formula & space group & system & theory & remark & result & experiment \\
\hline
C$_2$N$_2$Nb$_3$Ti & P$\bar{6}$m2 & - & r²SCAN & - & energy of formation -1.08 eV per atom & - \\
AuCu$_2$Sn$_3$ & C2/m & - & PBEsol & - & lattice constant a 21.76 Å; lattice constant b 4.192 Å; lattice constant c 5.178 Å; density 9.563 g/cm³; mean distance to the nearest neighbour 2.635 Å; β of the conventional cell 90.16 ° & - \\
Ge$_4$Si$_3$Sn & P$\bar{4}$3m & - & r²SCAN & - & shear modulus (Hill average) 54.32 GPa; Young's modulus (Hill average) 131.2 GPa; energy of mixing from SiGe and SnGe in the F-43m structure 41.83 meV/atom; Poisson's ratio (Hill average) 0.208; Vickers hardness (empirical estimate) 8.203 GPa; longitudinal speed of sound in a polycrystal 5.749 km/s & - \\
MnP-type platinum silicide & - & (010) slab, film thickness 9.0 Å & r2SCAN+rVV10 & - & work function 5.12 eV & PtSi (Pnma): work function 4.97 eV \\
As$_2$PdPtSr & Cmme & Co atom occupying a Pt lattice site, 1 of 6 replaced & SCAN & doubtful: it includes the strain energy of another functional's geometry & substitution energy 1.12 eV & - \\
AlInN$_2$ & R3m & (11$\bar{2}$0) slab, film thickness 5.0 Å & LDA & - & calculated smallest direct gap 0.652 eV & Al0.5In0.5N (alloy, wurtzite, P63mc): optical gap 2.56 eV (film, sputtered on sapphire, degenerate n-type 10^20-10^21 cm-3, Burstein-Moss shifted) \\
CsGaS$_2$-mC16 & - & neutral Ga-site vacancy, 32 atoms/cell & PBE & - & largest spin moment on one atom 0.228 μB & - \\
TiNbSi4 & Amm2 & - & PBE+D2 & - & density of states within about 0.2 eV of the Fermi level 0.413 states/eV per atom & - \\
O$_4$RhTa & I4$_1$md & - & r²SCAN & - & energy of formation -2.21 eV per atom & - \\
RuCo3GeSi3 & R3 & Fe substituting for Ru, 1 in 4 & r²SCAN & doubtful: it includes the strain energy of another functional's geometry & substitution energy 0.73 eV & - \\
Co$_2$Ni & P$\bar{3}$m1 & (0001) slab, film thickness 6.0 Å & vdW-DF2 & - & density of states within about 0.2 eV of the Fermi level 1.351 states/eV per atom; spin polarisation near the Fermi level -79.18 %; largest spin moment on one atom 1.666 μB & - \\
PdZn & R-3m & neutral Zn vacancy, 32-atom cell, Pd-rich & PET-OMAD-S (machine-learned potential) & - & defect formation energy 0.64 eV & - \\
Al4P3As & Cm & - & PBEsol & - & shortest distance between two atoms 2.360 Å & - \\
C$_5$GeSi$_4$ & P3m1 & Ga atom occupying a Si lattice site (site 2 of 4), 1 of 16 replaced & PBE & doubtful & substitution energy 2.34 eV & - \\
tetragonal silicon disulfide & - & (110) slab, film thickness 13.6 Å & r²SCAN & - & calculated band gap 2.82 eV & - \\
Al$_3$S$_4$ & Fd$\bar{3}$m & neutral Al-site vacancy (6-fold site), 56 atoms/cell & AM05 & - & density of states within about 0.4 eV of the Fermi level 0.168 states/eV per atom & - \\
GaAlO3 & R3c & Ge substituting for Al, 1 in 8 & BLYP & doubtful: it includes the strain energy of another functional's geometry & substitution energy 6.61 eV & - \\
RuSi$_3$W$_2$Zr$_3$ & Amm2 & - & MACE-MPA-0 (machine-learned potential) & - & shear modulus (Hill average) 95.78 GPa; Young's modulus (Hill average) 245.7 GPa; highest zone-centre vibration of the computed cell 397.0 cm⁻¹ & - \\
hcp iridium & - & - & PBE & - & density of states within about 0.4 eV of the Fermi level 1.219 states/eV per atom & - \\
InN$_2$Sc & C2/m & - & LDA & - & volume 11.6 Å³ per atom & - \\
SSeZn$_2$ & R3m & neutral Se on the S site, 28-atom supercell, referenced to the pure elements & PBEsol & - & defect formation energy 0.27 eV & - \\
Sc2InAl2N5 & R3m & - & PET-OMat-S (machine-learned potential) & - & bulk modulus 202 GPa & - \\
Mg$_2$N$_4$SiSn & I$\bar{4}$ & Sb atom occupying a Mg lattice site (site 1 of 2), 1 of 8 replaced & AM05 & doubtful & net spin moment of the cell 0.001 μB; largest spin moment on one atom 0.001 μB & - \\
H$_6$MgSr$_2$ & - & film with its surfaces parallel to the (10$\bar{1}$0) planes, ~9 Å thick, indexed on the ordered crystal's axes, outermost H replaced by Br & HSE06@PBE & - & calculated smallest direct gap 3.231 eV & - \\
Ti4C3 & R-3m & Hg substituting for Ti (site 2 of 2), 1 in 16 & optB88-vdW & doubtful: it includes the strain energy of another functional's geometry & substitution energy 3.19 eV & - \\
Al$_2$BIn$_2$P$_5$ & Cm & - & HSE06@PBE & - & calculated smallest direct gap 1.673 eV & - \\
HfS$_3$SeSn & Cm & free-standing 2D crystal, thickness of 2 layers & PBE+D3(BJ) & - & mean distance to the nearest neighbour 2.573 Å; height between the outermost atoms 9.011 Å; mean spacing of the layers 5.905 Å & - \\
O$_4$Sn$_3$Zn & I4mm & free-standing 2D crystal, thickness of 3 layers & PBE+D3(BJ) & - & hole mass (harmonic mean over directions) 1.064 m_e & - \\
thortveitite-type yttrium disilicate & - & (110) slab, film thickness 16.1 Å & PBEsol & - & ionization potential 6.39 eV & - \\
AsP$_3$Sc$_4$ & Pm$\bar{3}$m & - & PET-OMat-S (machine-learned potential) & - & energy of formation -1.46 eV per atom & - \\
Si (silicon) & - & (111) slab, 15.7 Å thick hydrogen-passivated film & LAK & doubtful: it includes the strain energy of another functional's geometry & surface energy relative to the bulk and H2 molecules 0.040 J/m² & - \\
3R-silver indium oxide & - & (11$\bar{2}$0) slab, film thickness 6.6 Å & PBEsol & - & surface energy 0.92 J/m² & - \\